First-principles data

Q: What does LAK give for wolframite-type GaTaO4 [P2/c] (remark: doubtful: it includes the strain energy of another functional's geometry)?
A: The formation energy is -2.81 eV per atom.

Q: What does PBEsol give for rhombohedral MgBi2TiO6 [R-3] ((0001)-plane biaxial strain: +0.5%)?
A: The unit cell dimension a is 5.662 angstrom, the c-axis length is 13.29 angstrom, the density is 7.917 g/cm^3, the average nearest-neighbor distance is 2.060 angstrom, the d_min(Bi–first shell) is 2.380 angstrom and the d_max from Bi to its first coordination shell is 2.425 angstrom.

Q: What does r2SCAN give for cubic NbP [Fm-3m] (remark: doubtful)?
A: The D(E) averaged from about 0.2 eV below to about 0.2 eV above EF is 0.676 states/eV per atom and the mean carrier speed at the Fermi energy is 7.441 10⁵ m/s.

Q: What does HSE06 give for TiBr4 [C2/c]?
A: The theoretical band-gap energy is 2.69 eV.